Calculated properties

| formula | space group | method | remark | top zone-centre optical mode [1/cm] |
|---|---|---|---|---|
| BaMg4Ga2Si | P4/mmm | PET-OMAD-S (machine-learned potential) | without LO-TO splitting | 273 |